First-principles data

Compound & Symmetry & Case & Method & Remark & Result \\
\hline
gold (Au) & Fm$\bar{3}$m & Co_Au at the (111) intrinsic stacking fault & r2SCAN & this method missed its lab check & change in fault energy per 1% of sites, estimated for a dilute random solid solution 2.3 mJ/m² \\
β-Ga2O3 & C2/m & H on O's site, threefold (two tetrahedral Ga neighbors) O site, charge +1, no free-carrier scattering, 1e20 defects/cm³, averaged over directions & PBEsol (partly with r2SCAN force constants) + T-matrix and Boltzmann transport & the same calculation in r2SCAN missed its lab check on dopants that give free carriers; the defect's scattering is probably a little low & 300 K lattice thermal conductivity with phonon MFPs boundary-limited to 20 nm 5.31 W/(m·K); 300 K lattice thermal conductivity with phonon MFPs boundary-limited to 100 nm 8.47 W/(m·K); 300 K lattice thermal conductivity with phonon MFPs boundary-limited to 1000 nm 12.8 W/(m·K) \\
vanadium disilicide (VSi$_{2}$) & P6$_{2}$22 & V excess of 0.2 at.% & r2SCAN + dilute-defect thermodynamics & this method missed its lab check on diffusion in compounds; a lower path may exist; uses lower magnetic states in which it wasn't relaxed & c-axis effective activation energy for diffusion mediated by V vacancies at 300 °C, E$_{f}$ + E$_{m}$ 8.23 eV; apparent c-axis diffusion activation energy at 300 °C, Si antisite–vacancy complex mechanism, formation plus migration 13.28 eV \\
AlHCl$_{2}$ adsorbed on the Ru (0001) facet & - & - & optB88-vdW//rev-vdW-DF2 & the same calculation in rev-vdW-DF2 missed its lab check & chemisorption or physisorption energy (negative if bound) -2.85 eV; formation energy (reference species: Al(s), HCl(g), H$_{2}$(g)) -4.76 eV \\
low-density a-InGaZnO$_{4}$ (ρ = 4.75 g/cm³) & - & Ga atom (bonded to 4 O at 1.82 to 1.89 Å), melt-quench model no. 2, without defects & HSE06 on r2SCAN geometries & such values missed their lab check; a learned potential made the glass & C_Q (e²qQ/h) of ⁷¹Ga 16.8 MHz \\
gaseous MoF5I & - & - & PBE0-D3(BJ) & - & shortest Mo–F bond distance between the central atom and a ligand 1.825 Å; maximum Mo-F distance between the central atom and its ligands 1.836 Å; Mo-I bond distance, center to ligand 2.618 Å; intrinsic atomic orbital (IAO) charge of the central Mo atom 2.08 e; central-atom Mo charge from Bader charge analysis 3.01 e \\
diamond (carbon) & - & Ga at a substitutional site, spin-polarized, total moment 2 μB at charge state +1 and 1 μB at charge state 0 & HSE06 & such energies were too low in their lab check & vertical emission energy for recombination of a conduction band electron with the defect in charge state +1 4.98 eV; vertical valence-band-to-defect transition energy, initial charge +1 0.32 eV \\
gallium(III) antimonide (GaSb) & F$\bar{4}$3m & 1/2[1$\bar{1}$0](111) slip, shuffle set, free-electron concentration of 2×10²⁰ cm⁻³ & HSE06 on r2SCAN geometries & not checked against measurements; the cell has little or no gap & unstable stacking fault energy γ$_{usf}$ with in-plane relaxation also allowed 956 mJ/m² \\
C2/m β-Ga$_{2}$O$_{3}$ with 4.17% Nb-for-Ga substitution (1.6×10²¹ dopants per cm³) & - & r2SCAN cell dimensions of the dopant-free crystal, periodic neutral dopants on 6-coordinate sites with O ligands, local point group m, spin-orbit effects excluded & r2SCAN & the same calculation in HSE06 missed its lab check; dopant states pin the Fermi level, so the carrier count is an estimate & E$_{F}$ relative to the VB edge 3.874 eV; absorption-edge blueshift 0.914 eV; m*$_{opt}$ (electrons) 0.398 m0; unscreened free-carrier plasma energy 1.39 eV \\
isolated Rh atom on a suspended pristine GaSe monolayer & - & as adsorbed & r2SCAN+rVV10 & - & Rh Bader charge -0.05 e; Hirshfeld magnetic moment of Rh 0.69 μB; total magnetic moment 1 μB; shortest Rh–Ga interatomic distance 2.22 Å; shortest Rh–Se interatomic distance 2.40 Å \\
decomposition of adsorbed Al(acac)Cl2 to adsorbed AlCl2 and an adsorbed acetylacetonate ligand on the Al/Ir-terminated (110) surface of IrAl & - & acac: acetylacetonate & rev-vdW-DF2 & - & length of the breaking Al-O bond in the transition state 3.19 Å; magnitude of the imaginary vibrational wavenumber at the saddle point, slab kept rigid 17 cm^-1; net QTAIM charge on the adsorbate in the transition state -0.44 e; ZPE(TS) − ZPE(reactant state) -0.05 eV \\
the aqueous cleavage of the Si-N bond of SiF3-NHSiH3 (a cluster model of silicon nitride) by F⁻ & - & 3 further explicit waters, etchant at 1 mol/L, an alternative to the lowest path found, associative path & ωB97M-V/SMD//B3LYP-D4 & this method missed its lab check; ωB97M-V's Si-N barriers are far below those from measured etch rates & Gibbs free energy barrier at 25 °C (largest rise from the reactants or any preceding minimum) 57.1 kJ/mol \\
α-cristobalite SiO2(101) with 4.9 single silanols per nm² & - & band of the antisymmetric C-H stretch of CH2 bonded to C and Si (mixed with the antisymmetric C-H stretch of CH2 bonded to two C; one mode per cell) at the reacting site after the step O-H* + Si(nPr)(OMe)3 → O-Si(nPr)(OMe)2* + MeOH, 1.6 nm² cell & r2SCAN+rVV10 & the product may have lower forms & avg. bond length (stretching bonds) 1.098 Å; bond-projected interatomic force constant in Cartesian coordinates 28.9 eV/Å²; participation of the named motion in the band 72 % \\
gaseous Re(NH2)⁻ & - & sextet, anion of: amidorhenium & B2GP-PLYP-D3(BJ)//ωB97X-D3(BJ) & a structure keeps a stray imaginary mode & ΔE$_{el}$(sextet → quartet) 0.55 eV \\
gaseous hmds⁺ & - & rearranged, cation of: bis(trimethylsilyl)aminyl radical & ωB97M-V//ωB97X-D3(BJ) & - & ground-state multiplicity 1 \\
the gas-phase reaction ZnH(nPr) → ZnH2 + propene & - & - & transition-state theory on ωB97M-V//PBE0-D3(BJ) & not checked against measurements & base-10 logarithm of the high-pressure limiting rate constant (in s⁻¹) at 200 °C -6.7; base-10 logarithm of the high-pressure limiting rate constant (in s⁻¹) at 300 °C -3.3; base-10 logarithm of the high-pressure limiting rate constant (in s⁻¹) at 400 °C -0.8 \\
tetragonal ZrO$_{2}$ in P42/nmc with Ce on 12.5% of cation sites, dopants filling adjacent cation planes in sequence, normal to c of the polar phase & - & Zr$_{28}$Ce$_{4}$O$_{64}$ cell at its equilibrium lattice parameters & LDA & the same calculation in r2SCAN+rVV10 missed its lab check & ΔE relative to the polar Pca2_1 phase -19.5 meV per formula unit \\
TiN(001)/monoclinic HfO$_{2}$(010)/TiN(001) capacitor & - & added Y atom (bonded to 7 O at 2.10 to 2.67 Å and 1 N at 2.87 Å; 2.8 Å into the monoclinic HfO2(010) from the electrode's outer plane) at Y on Hf's site (2.8 Å into the monoclinic HfO2(010) from the electrode's outer plane) in a stack & PBEsol ΔSCF on r2SCAN geometries & atoms' shifts narrowly missed their lab check; one small model of the interface; the stack has a lower, rebuilt form; the oxide's binding energies are probably too high & E$_{B}$^F(Y 3d, solid) − E$_{B}$^V(Y 3d, YF$_{3}$ gas) -8.29 eV \\
freestanding (100) film of cubic-phase CeO$_{2}$ (fluorite, space group Fm-3m) with a thickness of 3 cation layers & - & clean slab & HSE06 on r2SCAN+rVV10 geometries & this method missed its lab check; the k-mesh can miss a band edge & E$_{vac}$ − E$_{VBM}$(bulk) averaged over both surfaces 8.19 eV \\
monoclinic zirconium(IV) oxide & - & H in an interstitial position, charge 0, spin 1/2, about C1 symmetry, nucleus: Zr with 7 O at 2.13 to 2.26 Å and 1 H at 2.36 Å, with the most spin & r2SCAN on HSE06 geometries & hardly checked against measurements for such a metal; this charge is never the stable one; the orbital term is left out, and may be large; the isotropic part lacks core polarization; in a test radical the isotropic part was over 25% off the all-electron value & b(⁹¹Zr) (axial hf coupling, A∥ = a + 2b) -8.69 MHz \\
CaGaSn & P6$_{3}$/mmc & r²SCAN geometry & r2SCAN + spin-orbit coupling + Boltzmann transport with a constant relaxation time & the same calculation in r2SCAN missed its lab check on Hall coefficients for a constant mean free path; a component's sign depends on the scattering that is assumed & low-field Hall coefficient R$_{0}$ for H ∥ a at T = 295 K -7.96 ×10⁻¹⁰ m³/C; low-field ordinary R$_{H}$ (295 K, H ∥ c) 6.76 ×10⁻¹⁰ m³/C; direction-averaged ordinary low-field Hall coefficient R$_{H}$ at 295 K (negative for electrons) -3.05 ×10⁻¹⁰ m³/C \\
atomic N adsorbed on Si0.5Ge0.5(100)-(2×1), with one Cl on each dimer atom & - & 0.82 adsorbates per nm² & r2SCAN+rVV10 & not checked against measurements; one random arrangement of the alloy; a bond of the surface opens & E$_{slab}$+ads − E$_{slab}$ − E$_{ads}$,free -4.62 eV; E$_{ad}$ referenced to 0.5 N$_{2}$ 0.18 eV \\
bare NiSi(010), in the setting Pnma, whose b is the shortest axis & - & O atom (in CO; bonded to C) of reacted Ni(CO)4 (split into C3NiO3 (on Ni and Si) and CO (on Ni)), coverage 0.89 per nm² & PBEsol ΔSCF on r2SCAN+rVV10 geometries & not checked against measurements; the thin slab distorts; the surface is metastable, as it has a lower form; other products may be lower & chemical shift of the oxygen 1s binding energy relative to oxygen bonded to carbon in Ni(CO)$_{4}$ vapour, corrected by adding the work function of the adsorbate-free surface -2.78 eV \\
wurtzite Al$_{0.75}$Sc$_{0.25}$N alloyed with Lu at 12.5% of the cation sites & - & σ = 0, single SQS configuration, Al$_{30}$Sc$_{12}$Lu$_{6}$N$_{48}$ & LDA & - & stiffened longitudinal acoustic velocity along c 7.38 km s⁻¹ \\
oxidation of the Ge–H bond in the Ge cluster model GeH(GeH$_{3}$)F-H by peracetic acid in aqueous solution & - & explicit solvation by 3 extra waters, 1 molar etchant, oxidation in more than one elementary step & ωB97M-V/SMD//B3LYP-D4 & this method missed its lab check; probably too high, as this functional overestimates saddles with a long O-O bond & Gibbs energy of the second transition state relative to the separated reactants (Ge-O forms, H-O forms, Ge-H breaks and O-O breaks, 25 °C) 133.4 kJ/mol \\
AgAuZn$_{2}$ & Fm$\bar{3}$m & - & LAK & not checked against measurements & ρλ at constant λ 8.60 ×10⁻¹⁶ Ω m² \\
(2×1)-reconstructed Si(100) surface with each dimer atom capped by a single Cl & - & etch step (*Si)2(*SiCl)SiCl + Br2(g) → (*Si)2SiBrCl + *SiBrCl (Br2 breaking the Si-Si dimer bond), 1.18 nm² surface cell & r2SCAN+rVV10 & a ligand bridges two atoms, which the equation doesn't show & change Δp in the outward component of the cell's electric dipole moment from the starting surface to the final state with products adsorbed 0.06 e Å \\
two-atom system of uncharged Ca and Pt in free space & - & lowest-energy state found, separate α and β spatial orbitals & scalar-relativistic r2SCAN & - & ⟨S**2⟩ at r = 0.3 Å 2.01; ⟨S**2⟩ at r = 0.35 Å 2.01; ⟨S**2⟩ at r = 0.4 Å 2.01; ⟨S**2⟩ at r = 0.45 Å 2.02; ⟨S**2⟩ at r = 0.5 Å 2.01; ⟨S**2⟩ at r = 0.6 Å 2.00 \\
aqueous [Ga(CH3N5)(OH)(H2O)4]²⁺ & - & octahedral, singlet, ligand bound by 1 ring N, protonated at ring N; ligand, in any protonation state: 5-aminotetrazolate & ωB97M-V/SMD//B3LYP-D4 with 12 explicit outer waters & - & intrinsic atomic orbital charge summed over the explicit outer waters 0.59 e \\
indium monophosphide (InP) & - & complex formed by an In-site vacancy and B substituting for In, lowest-energy structure on the migration pathway & PBEsol & the same calculation in r2SCAN missed its lab check & defect relaxation volume in charge state -3 at E$_{F}$ = E$_{VBM}$ -60.1 Å^3; relaxation volume ΔV$_{rel}$ of the -3 charge state, Fermi energy at the conduction band edge -98.7 Å^3 \\
polar orthorhombic (Pca21) Hf0.5Zr0.5O2 with Sc on 6.25% of the cation sites and compensating vacancies on 1.56% of the O sites & - & (111) film at +1% biaxial strain, one quasi-random Hf15Zr15Sc2O63 cell, uniform polarization reversal through the tetragonal structure & r2SCAN+rVV10 & - & anion switching displacement relative to the cations (mean) 0.525 Å; effective charge of an anion over its travel -1.96 e \\
clean Mo(110) surface & - & reaction SiMe(NMe2)3 → SiMe(NMe2)2* + NMe2* (SiMe(NMe2)3 = tris(dimethylamino)(methyl)silane), surface cell area 1.12 nm², p = 10 Pa & transition-state theory on rev-vdW-DF2//r2SCAN+rVV10 & this method missed its lab check on sticking probabilities; the saddle may be that of another motion & log k$_{b}$ (base 10, backward reaction, s⁻¹) at 250 °C -4.2; log10 of the reactive sticking coefficient at 250 °C 0.0 \\